Calculated properties

formula & space group & case & theory & remark & result \\
\hline
RbCaAs & #129 & - & LDA & - & enthalpy of formation -0.90 eV per atom \\
BaCaSr$_{2}$Au$_{8}$ & #12 & - & HISS & doubtful: the cell and its end members may not have kept one structure & mixing energy relative to BaSrAu$_{4}$ and CaSrAu$_{4}$ in the Immm structure 9.992 meV atom⁻¹ \\
AlGaPBi & #9 & - & LC-ωPBE & - & calculated electronic band gap 5.42 eV \\
InBiO$_{4}$ & #13 & +3% (001) biaxial strain & SOGGA11 & - & min. optical phonon freq. at Γ (imag. as negative) 92.61 1/cm \\